Computed values

Q: What does PBEsol give for the band of the umbrella of CH3 bonded to Si (mixed with the bend of CH bonded to three C; 2 modes per cell) at the reacting site after the step C-H* + SiMe3(NMe2) → C-SiMe3* + HNMe2 on H/diamond(111) (one H on each outermost C) (slab model with a cell area of 0.9 nm²) (remark: not checked against measurements; the product may have lower forms)?
A: The infrared intensity I_⊥ (per cell, field perpendicular to the surface plane) is 4.6 km/mol.

Task: estimate the rev-vdW-DF2 result for the band of the rock of CH3 bonded to Si (the higher in wavenumber of 2 such; 3 modes per cell) at the reacting site after the step O-H* + SiMe2(NMe2)2 → O-SiMe2(NMe2)* + HNMe2 on hydroxylated (1̄11) surface of monoclinic HfO₂ with 2.3 terminal OH/nm² and 2.3 bridging OH/nm² (slab model with a cell area of 1.3 nm²) (remark: not checked against measurements; the product may have lower forms).
Answer: infrared intensity I_⊥ (per cell, field perpendicular to the surface plane) 38 km/mol

Q: What does PBEsol give for the band of the N-H stretch of hydrogen-bonded NH2 bonded to two Si (the lower in wavenumber of 2 such; one mode per cell) at the reacting site before the step N-MoF5* + N2H4 → N-MoF4(NHNH2)* + HF (earlier: MoF6 binds at N-H and loses F as HF; one surface proton had also moved) on β-Si3N4(0001) with 6.0 NH2 and 6.0 NH per nm² (1.5 nm² cell) (remark: not checked against measurements; rough, from few k-points)?
A: The absolute IR intensity A per cell (E ∥ surface, both directions summed) is 1800 km/mol.

Q: What does rev-vdW-DF2 give for the band of the bend of SiH bonded to C and two Si (mixed with the skeletal bend at C bonded to four Si; antisymmetric Si-C stretch of C bonded to four Si; the lower in wavenumber of 2 such; 2 modes per cell) at the reacting site after the step SiH2Cl2(g) → SiHCl2* + H* (at the two atoms of one dimer (bare Si and bare C)) on clean Si(001)-2×1 (2.4 nm² cell) (remark: not checked against measurements; the product may have lower forms; less sure, as it couples to atoms that were held)?
A: The infrared intensity I_⊥ (per cell, field perpendicular to the surface plane) is 0.0 km/mol.

Q: What does rev-vdW-DF2 give for the band of the antisymmetric Si-O stretch of O bonded to two Si (mixed with the antisymmetric N-C stretch of CH3 bonded to N; rock of CH3 bonded to N; one mode per cell) at the reacting site after the step O-H* + SiMe2(NMe2)2 → O-SiMe(NMe2)2* + CH4 on amorphous SiO2 with 4.1 OH per nm² (1.5 nm² cell) (remark: not checked against measurements; one small patch, and a learned potential made the glass; the product may have lower forms)?
A: The infrared intensity I_⊥ (per cell, field perpendicular to the surface plane) is 200 km/mol.

Task: estimate the rev-vdW-DF2 result for the band of the symmetric Zn-F stretch of F bonded to three Zn (mixed with the motion of the slab's own bonds; 6 modes per cell) on fluorinated wurtzite ZnO(0001), with 5.6 bridging F per nm² (slab model with a cell area of 1.1 nm²) (remark: not checked against measurements; the slab has an unscreened polarization field; less sure, as it couples to atoms that were held).
Answer: infrared intensity I_⊥ (per cell, field perpendicular to the surface plane) 84 km/mol

Task: estimate the PBEsol result for the band of the O-H stretch of hydrogen-bonded OH bonded to two Al (one mode per cell) at the reacting site after the step O-H* + MoOCl4 → O-MoOCl3* + HCl on hydroxylated α-Al₂O₃(0001) surface with 15.3 bridging OH groups per nm² (slab model with a cell area of 1.4 nm²) (remark: not checked against measurements; the product may have lower forms; rough, from few k-points).
Answer: absolute IR intensity A per cell (E ∥ surface, both directions summed) 690 km/mol

Q: What does PBEsol give for the band of the Al-N stretch of NH3 bonded to Al (mixed with the motion of the slab's own bonds; wag of NH2 bonded to Al; 4 modes per cell) on AlN(0001) with Al on-top site coverages θ(NH₂) = 0.75 and θ(NH₃) = 0.25 (slab model with a cell area of 1.0 nm²) (remark: not checked against measurements; the slab has an unscreened polarization field; rough, from few k-points)?
A: The absolute IR intensity A per cell (E ∥ surface, both directions summed) is 340 km/mol.

Q: What does r2SCAN+rVV10 give for the band of the antisymmetric Mo-O stretch of O bonded to Mo (one mode per cell) at the reacting site after the step O-H* + MoO2Cl2 → O-MoO2Cl* + HCl on hydroxylated MgO(111), with 13.1 bridging OH per nm² (slab model with a cell area of 0.9 nm²) (remark: not checked against measurements; the product may have lower forms)?
A: The infrared intensity I_⊥ (per cell, field perpendicular to the surface plane) is 0.0 km/mol.